{"compound": "ordered Ta0.5Nb0.5Te4(100) slab", "space_group": "P422, #89", "system": "19.9 Å film", "method": "PBEsol", "remark": "doubtful: it includes the strain energy of another functional's geometry", "surface energy γ [J m-2]": 0.18}
{"compound": "potassium chromium disulfide (KCrS2)", "space_group": "R-3m, #166", "system": "(11-20)-oriented surface, 5.4 Å film", "method": "r²SCAN", "surface energy γ [J m-2]": 0.77}
{"compound": "ordered Zr0.5Ti0.5O2(001) slab", "space_group": "P2/c, #13", "system": "10.3 Å film", "method": "LDA", "remark": "doubtful: it includes the strain energy of another functional's geometry", "surface energy γ [J m-2]": 1.35}
{"compound": "TaW2(100) slab", "space_group": "Fmmm, #69", "system": "6.4 Å film", "method": "PET-OMAD-S (machine-learned potential)", "surface energy γ [J m-2]": 3.88}